Q: What does r2SCAN+rVV10 give for the (311) surface of Ni3Si in Pm-3m (4.2 Å film)?
A: The surface energy per unit area is 2.68 J m⁻².

Task: estimate the mBEEF result for Zr-site W (WZr) in Zn2AgZr in P4/mmm, tetragonal (1 in 8) (remark: doubtful: it includes the strain energy of another functional's geometry).
Answer: ΔE_sub 1.63 eV